First-principles data

Q: What does all-electron r2SCAN ΔSCF on r2SCAN+rVV10 geometries give for a Br atom (bonded to Si; one of 4 alike) of gaseous silicon tetrabromide (SiBr4) (isolated molecule)?
A: The Br 3d5/2 binding energy shift relative to Br bonded to H in gas-phase HBr is -0.77 eV.

Q: What does r2SCAN + defect scattering theory give for the rearranged configuration of C initially on the Al site in intermetallic Al2Ti (Cmmm) (begun on the 2b Al site, with the a axis shorter than b) (remark: not checked against measurements; a host atom left its site as it relaxed)?
A: The Δρ0,avg/c in the dilute limit is 67.8 μΩ cm per at.%, the a-axis residual resistivity per atomic percent in the dilute limit is 45.2 μΩ cm per at.%, the b-axis residual resistivity per atomic percent in the dilute limit is 68.4 μΩ cm per at.% and the c-axis residual resistivity per atomic percent in the dilute limit is 89.8 μΩ cm per at.%.

Task: estimate the HSE06 result for N on O's site next to Na on Zn's site in wurtzite ZnO (P63mc) (charge +2, spin 1, about C1 symmetry, nucleus: Zn with 3 O at 1.93 Å and 1 N at 2.08 Å, 2.08 Å from the atom with the most spin) (remark: the isotropic part lacks core polarization).
Answer: ⁶⁷Zn HFC tensor eigenvalue of least magnitude 3.08 MHz, ⁶⁷Zn principal hyperfine coupling constant (intermediate in magnitude) 3.83 MHz and ⁶⁷Zn A-tensor principal value (largest by magnitude) 13.3 MHz

Task: estimate the LAK on r2SCAN geometries result for a Zn atom (bonded to 4 O; 3.28 Å from the defect) at an O vacancy holding one H (charge +1; as H on metal; the missing O was bonded to 1 In and 3 Zn; nearest metals In at 1.8 Å, Zn at 2.1 Å, Zn at 2.3 Å, Zn at 3.1 Å and Zn at 3.3 Å) in amorphous In-Zn mixed oxide with a molar In-to-Zn ratio of 1:1 (remark: such values missed their lab check; a learned potential made the glass; includes a lasting rearrangement of the glass).
Answer: nuclear quadrupole coupling constant C_Q of ⁶⁷Zn 17.8 MHz

Task: estimate the PBEsol ΔSCF on r2SCAN geometries result for Y_{Hf}-H_{i} in HZO (Pc) (polar orthorhombic phase, Hf and Zr in alternate (001) planes, charge 0, atom: Y with 7 O at 2.15 to 2.34 Å, part of the defect) (remark: such values missed their lab check, which had only other elements).
Answer: Y 3d binding energy minus that of yttrium substituting for hafnium in charge state -1 0.24 eV

Q: What does PBEsol ΔSCF on r2SCAN+rVV10 geometries give for an N atom (bonded to 3 H, and to Si of the surface) of intact adsorbed NH3 on bare Si0.5Ge0.5(100) in the p(2×2) buckled-dimer reconstruction (coverage 0.82 per nm²) (remark: not checked against measurements; one random arrangement of the alloy)?
A: The XPS chemical shift of N 1s vs. N bonded to 3 H in NH3(g) is 1.00 eV.

Task: estimate the LAK with a full core hole on r2SCAN geometries result for an O atom (neighbours Ga at 1.94 Å (which has 4 O), Ga at 1.96 Å (4 O), Ga at 1.99 Å (4 O)) in amorphous Ga-Zn mixed oxide with a molar Ga-to-Zn ratio of 2:1 (defect-free, quenched sample 3, 1 eV broadening, energy scale calibrated to ZnO's measured peak) (remark: such values missed their lab check; a learned potential made the glass).
Answer: O K-edge XANES onset energy at σ = 0.25 Mb 532.97 eV, centre of gravity of the oxygen K-edge X-ray absorption spectrum over 528–548 eV 538.29 eV, location of the 1st of 2 maxima in the O K-edge absorption cross-section 534.5 eV and absorption peak position E_peak at the O K edge (peak 2 of 2) 538.2 eV

Q: What does rev-vdW-DF2 give for the reaction Ru(EtCp)(dmpd)* → Ru(CH3C(CH)CHC(CH2)CH3)(EtCp)* + H* on Ru(0001) precovered with 7.5 CO per nm² (1.59 nm² cell, dmpd: 2,4-dimethylpentadienyl)?
A: The length of the breaking C-H bond in the transition state is 1.53 Å, the ν_imag of the transition state (magnitude, slab frozen) is 1000 1/cm, the transition-state net Bader charge of the adsorbate is 0.38 e and the zero-point energy correction to the forward activation energy is -0.13 eV.